DFT results

bare W(110), reaction MoCl5 → MoCl4* + Cl* at a full inhibitor layer of (dimethylamino)dimethyl(3,3,3-trifluoropropyl)silane (bound by SiMe2(C2H4CF3)(NMe2) → SiC6H13NF3* + CH3*; 1.3 per nm²), less one molecule per cell,, 1.48 nm² cell by r2SCAN+rVV10 (remark: not checked against measurements; a higher saddle may lie on the way; an unconfirmed saddle) → E$_{TS}$ relative to the separated reactants -6.24 eV, activation barrier relative to the adsorbed state 0.18 eV, ΔE$_{TS}$ = E$_{TS}$(with inhibitor) − E$_{TS}$(without inhibitor), best site on each surface 0.52 eV
disordered RuO$_2$ on Ru(0001) with an OH density of 3.8 nm⁻² (ruthenium native-oxide model), reaction MoCl5 → MoCl4* + Cl* at a full inhibitor layer of aniline (bound by aniline + OH* → C6H6N* + H2O; 3.8 per nm²), 1.57 nm² cell by optB88-vdW//r2SCAN+rVV10 (remark: not checked against measurements; from a constrained structure, not a true saddle; its electronic state is in doubt; one patch of a glass that a learned potential made; the top may be a constrained point on the way into the layer) → E$_{TS}$ relative to the separated reactants -0.09 eV, ΔE$_{TS}$ = E$_{TS}$(with inhibitor) − E$_{TS}$(without inhibitor), best site on each surface 1.90 eV
a-MoO$_3$ with 4.1 OH/nm² (Mo native oxide model), reaction O-[C4H12NSi]* + HfCl4 → O-HfCl3* + [C4H12NSi]Cl at a full inhibitor layer of bis(dimethylamino)dimethylsilane (bound by SiMe2(NMe2)2 + H* → SiC4H12N* + C2H7N; 2.0 per nm²), 1.46 nm² cell by rev-vdW-DF2//r2SCAN+rVV10 (remark: not checked against measurements; an unconfirmed saddle; one patch of a glass that a learned potential made) → E$_{TS}$ relative to the separated reactants 0.15 eV, activation barrier relative to the adsorbed state 1.04 eV
pristine Mo(110), reaction MoO2Cl2 → MoOCl2* + O* at a full inhibitor layer of (dimethylamino)dimethyl(octyl)silane (bound by SiMe2(nOct)(NMe2) → SiC12H28N* + ½ H2; 2.6 per nm²), 1.54 nm² cell by rev-vdW-DF2//r2SCAN+rVV10 (remark: not checked against measurements; the top may be a constrained point on the way into the layer) → E$_{TS}$ relative to the separated reactants -0.32 eV, ΔE$_{TS}$ = E$_{TS}$(with inhibitor) − E$_{TS}$(without inhibitor), best site on each surface 4.32 eV
pristine Cu(111), reaction HfCl4 → HfCl3* + Cl* at a full inhibitor layer of benzoic acid (bound by PhCOOH → C7H5O2* + ½ H2; 5.4 per nm²), 1.48 nm² cell by optB88-vdW//r2SCAN+rVV10 (remark: not checked against measurements; an inhibitor lifts off the surface, over an unknown barrier; includes a rearrangement of the surface; the inhibitors move aside, over an unknown barrier; the top may be a constrained point on the way into the layer) → E$_{TS}$ relative to the separated reactants 1.50 eV, ΔE$_{TS}$ = E$_{TS}$(with inhibitor) − E$_{TS}$(without inhibitor), best site on each surface 2.20 eV
a-SiO$_2$ with a surface OH coverage of 4.1 per nm², reaction O-H* + GaMe3 → O-GaMe2* + CH4 (GaMe3 = trimethylgallium) at a full inhibitor layer of (dimethylamino)trimethylsilane (bound by SiMe3(NMe2) + H* → SiC3H9* + C2H7N; 2.8 per nm²), 1.45 nm² cell by ωB97M-V//r2SCAN+rVV10 (remark: not checked against measurements; one patch of a glass that a learned potential made; the slab has a lower form) → E$_{TS}$ relative to the separated reactants 1.01 eV, activation barrier relative to the adsorbed state 1.63 eV, ΔE$_{TS}$ = E$_{TS}$(with inhibitor) − E$_{TS}$(without inhibitor), best site on each surface 1.23 eV, adsorbed-product state energy with respect to the isolated reactants -0.79 eV, reaction energy to the fully separated products, referenced to the separated reactants -1.09 eV
bare Ru(0001), reaction AlH3(NMe3) → AlH2(NMe3)* + H* (AlH3(NMe3) = trihydrido(trimethylamine)aluminium) at a full inhibitor layer of butanethiol (bound by BuSH → C4H9S* + ½ H2; 5.7 per nm²), less one molecule per cell,, 1.57 nm² cell by rev-vdW-DF2//r2SCAN+rVV10 (remark: not checked against measurements; from a constrained structure, not a true saddle; other bonds change too; the top may be a constrained point on the way into the layer) → E$_{TS}$ relative to the separated reactants 0.02 eV, ΔE$_{TS}$ = E$_{TS}$(with inhibitor) − E$_{TS}$(without inhibitor), best site on each surface 4.01 eV
amorphous HfO$_2$ with a surface F density of 6.7 nm⁻², reaction [C6H7N]* + HfCl4 → [C6H7N]·HfCl4 at a full inhibitor layer of aniline (bound by aniline → aniline*; 3.3 per nm²), less one molecule per cell,, 1.19 nm² cell by ωB97M-V//r2SCAN+rVV10 (remark: not checked against measurements; one patch of a glass that a learned potential made; the slab has a lower form) → E$_{TS}$ relative to the separated reactants -0.20 eV, activation barrier relative to the adsorbed state 1.34 eV, adsorbed-product state energy with respect to the isolated reactants -0.68 eV, reaction energy to the fully separated products, referenced to the separated reactants 0.69 eV